Simulation summary

Within r2SCAN, F6GaInMg [P312, trigonal] is found to have an elastic constant C11 of 85.1 GPa, an elastic constant C12 of 43.0 GPa, an elastic constant C13 of 25.7 GPa, an elastic constant C33 of 45.6 GPa, an elastic constant C44 of 10.1 GPa and an elastic constant C15 of 3.7 GPa. Cd2CuInS4 [I-42m, tetragonal] was studied in r2SCAN, where its elastic constant C11 equals 80.7 GPa, its elastic constant C12 equals 57.8 GPa, its elastic constant C13 equals 58.9 GPa, its elastic constant C33 equals 85.9 GPa, its elastic constant C44 equals 30.7 GPa and its elastic constant C66 equals 31.9 GPa. Within r²SCAN+rVV10 and r²SCAN, ordered Sr0.5Ca0.5Se0.5S0.5 [R3m, rhombohedral] is found to have an elastic constant C11 of 98.9 GPa, an elastic constant C12 of 27.7 GPa, an elastic constant C13 of 35.2 GPa, an elastic constant C33 of 92.8 GPa, an elastic constant C44 of 44.7 GPa and an elastic constant C14 of 11.0 GPa. Within r2SCAN, Ag3P11 [Cm] is found to have an elastic constant C46 of 0.6 GPa. Within r²SCAN and HSE06, IrO6SrTe [P312, trigonal] is found to have an elastic constant C11 of 225 GPa, an elastic constant C12 of 121 GPa, an elastic constant C13 of 57.8 GPa, an elastic constant C33 of 105 GPa, an elastic constant C44 of 38.6 GPa and an elastic constant C15 of -15.5 GPa. Within r2SCAN, CaH6IrNa [F-43m, cubic] is found to have an elastic constant C11 of 89.0 GPa, an elastic constant C12 of 26.1 GPa and an elastic constant C44 of 33.0 GPa. ordered CdTe0.25Se0.75 [R3m, rhombohedral] was studied in r²SCAN+rVV10 and r²SCAN, where its elastic constant C11 equals 74.3 GPa, its elastic constant C12 equals 40.8 GPa, its elastic constant C13 equals 36.7 GPa, its elastic constant C33 equals 78.6 GPa, its elastic constant C44 equals 12.0 GPa and its elastic constant C14 equals 6.1 GPa. ordered Cd0.5Zn0.5S [P3m1, trigonal] was studied in r2SCAN, where its elastic constant C11 equals 95.2 GPa, its elastic constant C12 equals 50.9 GPa, its elastic constant C13 equals 46.0 GPa, its elastic constant C33 equals 127 GPa, its elastic constant C44 equals 19.4 GPa and its elastic constant C14 equals 0.2 GPa. Within r2SCAN, Na2S4O6·2H2O [C2] is found to have an elastic constant C11 of 29.8 GPa, an elastic constant C12 of 10.3 GPa, an elastic constant C13 of 19.2 GPa, an elastic constant C22 of 37.4 GPa, an elastic constant C23 of 13.5 GPa and an elastic constant C33 of 47.7 GPa. Within r²SCAN+U and HSE06, FeLaO6RuSr [Pc, monoclinic] is found to have an elastic constant C46 of -1.5 GPa. C4CsF9O3S [P21, monoclinic] was studied in r²SCAN+rVV10 and r²SCAN, where its elastic constant C11 equals 22.5 GPa, its elastic constant C12 equals 11.2 GPa, its elastic constant C13 equals 7.0 GPa, its elastic constant C22 equals 22.7 GPa, its elastic constant C23 equals 9.8 GPa and its elastic constant C33 equals 31.2 GPa. wurtz-stannite Cu2MgSe4Si was studied in r2SCAN, where its elastic constant C44 equals 22.0 GPa, its elastic constant C55 equals 22.4 GPa and its elastic constant C66 equals 24.1 GPa. Within r²SCAN+rVV10 and r²SCAN, AlCdCuTe3 [Cm, monoclinic] is found to have an elastic constant C44 of 25.3 GPa, an elastic constant C55 of 23.0 GPa, an elastic constant C66 of 15.2 GPa, an elastic constant C15 of -2.3 GPa, an elastic constant C25 of -6.4 GPa and an elastic constant C35 of 9.1 GPa. BiGa2Al(BO3)4 [C2] was studied in r2SCAN, where its elastic constant C46 equals -10.4 GPa. Within r2SCAN, BeMgO2 [Pna21, orthorhombic] is found to have an elastic constant C11 of 250 GPa, an elastic constant C12 of 134 GPa, an elastic constant C13 of 103 GPa, an elastic constant C22 of 270 GPa, an elastic constant C23 of 127 GPa and an elastic constant C33 of 258 GPa. Within r²SCAN+U and HSE06, KNiPO4 [Pna21] is found to have an elastic constant C11 of 90.5 GPa, an elastic constant C12 of 45.1 GPa, an elastic constant C13 of 35.3 GPa, an elastic constant C22 of 87.4 GPa, an elastic constant C23 of 46.1 GPa and an elastic constant C33 of 99.3 GPa. AsO24P6Ta3 [R3, rhombohedral] was studied in r2SCAN, where its elastic constant C15 equals 2.2 GPa. Within PBEsol+U, Pd2OF3 [Pm] is found to have an elastic constant C46 of -0.3 GPa. Zr3SiO8 [I-42m] was studied in r2SCAN, where its elastic constant C11 equals 367 GPa, its elastic constant C12 equals 233 GPa, its elastic constant C13 equals 131 GPa, its elastic constant C33 equals 353 GPa, its elastic constant C44 equals 6.3 GPa and its elastic constant C66 equals 109 GPa. Sr3Co2TaO9 [C2] was studied in r²SCAN+U and HSE06, where its elastic constant C11 equals 268 GPa, its elastic constant C12 equals 81.9 GPa, its elastic constant C13 equals 80.8 GPa, its elastic constant C22 equals 265 GPa, its elastic constant C23 equals 83.6 GPa and its elastic constant C33 equals 280 GPa. Within r²SCAN+rVV10 and r²SCAN, BiNSr4Te [I4mm, tetragonal] is found to have an elastic constant C11 of 83.1 GPa, an elastic constant C12 of 14.4 GPa, an elastic constant C13 of 28.1 GPa, an elastic constant C33 of 69.5 GPa, an elastic constant C44 of 20.2 GPa and an elastic constant C66 of 31.5 GPa. 3R-Se2W was studied in r²SCAN+rVV10 and r²SCAN, where its elastic constant C11 equals 204 GPa, its elastic constant C12 equals 43.1 GPa, its elastic constant C13 equals 13.5 GPa, its elastic constant C33 equals 43.6 GPa, its elastic constant C44 equals 14.3 GPa and its elastic constant C14 equals 3.5 GPa. CrFeMgO4 [P4122, tetragonal] was studied in r²SCAN+U and HSE06, where its elastic constant C11 equals 290 GPa, its elastic constant C12 equals 102 GPa, its elastic constant C13 equals 147 GPa, its elastic constant C33 equals 249 GPa, its elastic constant C44 equals 98.3 GPa and its elastic constant C66 equals 50.6 GPa. Within r²SCAN and HSE06, Ba6Y2PtRu3O18 [P3m1] is found to have an elastic constant C11 of 207 GPa, an elastic constant C12 of 77.9 GPa, an elastic constant C13 of 86.5 GPa, an elastic constant C33 of 215 GPa, an elastic constant C44 of 12.4 GPa and an elastic constant C14 of -1.9 GPa. Within r²SCAN and HSE06, BGd3O9W [P63, hexagonal] is found to have an elastic constant C11 of 223 GPa, an elastic constant C12 of 93.8 GPa, an elastic constant C13 of 87.4 GPa, an elastic constant C33 of 231 GPa and an elastic constant C44 of 57.1 GPa. Within r2SCAN, KNaNbOF5 [Pna21] is found to have an elastic constant C11 of 45.1 GPa, an elastic constant C12 of 27.1 GPa, an elastic constant C13 of 10.5 GPa, an elastic constant C22 of 48.3 GPa, an elastic constant C23 of 19.9 GPa and an elastic constant C33 of 64.2 GPa. Na2O3Si [Cmc21, orthorhombic] was studied in r2SCAN, where its elastic constant C11 equals 131 GPa, its elastic constant C12 equals 52.4 GPa, its elastic constant C13 equals 32.8 GPa, its elastic constant C22 equals 113 GPa, its elastic constant C23 equals 40.0 GPa and its elastic constant C33 equals 127 GPa. La2O6Te [P212121, orthorhombic] was studied in r2SCAN, where its elastic constant C11 equals 193 GPa, its elastic constant C12 equals 88.7 GPa, its elastic constant C13 equals 96.4 GPa, its elastic constant C22 equals 172 GPa, its elastic constant C23 equals 74.8 GPa and its elastic constant C33 equals 167 GPa. Within r²SCAN+rVV10 and HSE06, Ba5Fe4S11 [Pmn21, orthorhombic] is found to have an elastic constant C44 of 22.4 GPa, an elastic constant C55 of 17.7 GPa and an elastic constant C66 of 10.1 GPa. AlCrF6Ga [C2, monoclinic] was studied in r²SCAN+U and HSE06, where its elastic constant C46 equals -3.2 GPa. Within r2SCAN, Hf2TiPd4Sb4 [I-42m] is found to have an elastic constant C11 of 160 GPa, an elastic constant C12 of 94.9 GPa, an elastic constant C13 of 91.8 GPa, an elastic constant C33 of 166 GPa, an elastic constant C44 of 51.5 GPa and an elastic constant C66 of 58.5 GPa. Cu3P11 [Cm, monoclinic] was studied in r2SCAN, where its elastic constant C44 equals 49.6 GPa, its elastic constant C55 equals 60.5 GPa, its elastic constant C66 equals 57.9 GPa, its elastic constant C15 equals 12.0 GPa, its elastic constant C25 equals -12.6 GPa and its elastic constant C35 equals 18.7 GPa.